At the MACE-MPA-0+D3(BJ) (machine-learned potential) level, a (112̄0)-oriented ordered Mg₀.₂₅Cd₀.₅Hg₀.₂₅Te surface in P3m1 (t_film = 11.5 Å) shows a surface energy σ of 0.3 J m⁻². According to r2SCAN+SOC, a (110)-oriented SrLa₂ surface in I4/mmm (t_film = 7.9 Å) has an E_vac − EF of 2.7 eV. At the r2SCAN+D3(BJ)-ATM level, a (101̄1)-oriented Ti₇Sn₄ surface in R3̄m (t_film = 4.8 Å) shows an E_vac − EF of 4.0 eV. At the PET-OMat-S (machine-learned potential) level, SrCaPtCuAl₄ in Pm shows a cell volume per atom of 21 Å³/atom. According to DFT (PBEsol), a (001)-oriented Fe₂Pd₈Au surface in C2/m (t_film = 11.8 Å) has a net magnetization of 0.8 μB/atom. At the hybrid DFT (HSE06) level, Ta2RuPdSn2 in I-42d shows a ΔEf of -0.4 eV atom⁻¹. At the optB86b-vdW level, a two-dimensional (2D) nanosheet of Mo₃S₂SeTe₃ in Cm (1-layer slab) (remark: doubtful) shows a valence band maximum below the vacuum level of 5.6 eV. At the hybrid DFT (HSE06) level, O on the P site (next to 3 Al and 1 In) in ordered In₀.₂₅Al₀.₇₅P₀.₅As₀.₅ in Cm (1-in-8 replacement) shows an energy of substitution of -1.2 eV. At the r2SCAN+SOC level, the (101) surface of Mo4BSi in P4/mcc (9.2 Å film) shows a surface energy σ of 2.7 J m⁻². At the hybrid DFT (HSE06) level, a (101̄1) thin film of FeSn (iron monostannide) (t ≈ 8 Å, outermost Sn atoms replaced with In) shows an electronic density of states near the Fermi level (within about 0.2 eV) of 0.336 states/eV per atom, a spin polarization ratio near the Fermi energy of -11.77 % and a largest local magnetic moment (spin contribution) of 2.997 μB. At the DFT (r2SCAN) level, the (10-10) surface of Ti3Cu4Si2 in P-62m (15.7 Å film) shows an electronic density of states near the Fermi level (within about 0.2 eV) of 0.536 states/eV per atom. At the DFT (PBEsol) level, the (010) face of BaSi₂ (barium silicide) in C2/m (t_film = 6.3 Å) shows an E_vac − EF of 2.7 eV. According to DFT (r2SCAN), a (110)-oriented Y₃Au₂Ga surface in P4/mmm (t_film = 7.5 Å) has an E_vac − EF of 3.5 eV. At the DFT (PBEsol) level, a neutral Mn vacancy in BaLa2Mn2O7 in I4/mmm (24-atom cell) shows an electronic density of states near the Fermi level (within about 0.4 eV) of 0.224 states/eV per atom, a spin polarization ratio near the Fermi energy of 90.92 %, a total magnetization of the cell of 8.997 μB and a largest local magnetic moment (spin contribution) of 2.565 μB. According to DFT (PBEsol), ordered Sc₀.₅In₀.₂₅Al₀.₂₅N in Pmm2 has a ΔEf of -1.2 eV atom⁻¹. According to DFT (r2SCAN), a sheet of TaMoS2Se2 in P2/m (1 layer) (remark: doubtful: it includes the strain energy of another functional's geometry) has a ΔEf of -0.9 eV atom⁻¹. According to HSE03, a (100)-oriented NiSn₄ surface in P4/nbm (t_film = 9.4 Å) has an electronic density of states near the Fermi level (within about 0.2 eV) of 0.358 states/eV per atom. At the hybrid DFT (HSE06) level, Te substituting for Se in CsHSe in R3m (1 in 16) shows an energy of substitution of 0.5 eV. According to r2SCAN+D3(BJ)-ATM, Ca on the Lu site in pyrochlore lutetium stannate (1-in-8 replacement) (remark: doubtful: the moment doesn't fit the electron count, so bands are partly filled on this k-mesh) has a total magnetization of the cell of 0.679 μB and a largest local magnetic moment (spin contribution) of 0.044 μB. At the DFT (PBEsol) level, neutral Ga on the Sb site in Sc₁₀Ga₃Sb₃ in P6̄2m (relative to the pure elements, supercell of 32 atoms) shows a formation enthalpy of 1.0 eV. At the HISS level, a (100) thin film of CaInN (thickness t ≈ 11 Å (ordered-cell indices), Hg substitution at the outermost In sites) shows an electronic density of states near the Fermi level (within about 0.2 eV) of 0.237 states/eV per atom. At the hybrid DFT (HSE06) level, neutral Cr on the Al site in MnCrAlO₄ spinel in Imma (relative to the pure elements, supercell of 28 atoms) (remark: doubtful: it includes the strain energy of another functional's geometry) shows a formation enthalpy of 1.9 eV. At the DFT (r2SCAN) level, Sn₂Si₅ in C2/m (remark: doubtful: the gap is so narrow that the bands may be inverted) shows an effective mass of electrons of 0.31 m0. At the DFT (r2SCAN) level, a (101̄0)-oriented Na₃Sr₃Sb₂Bi surface in P6̄2m (t_film = 14.2 Å) shows a valence band maximum below the vacuum level of 2.9 eV.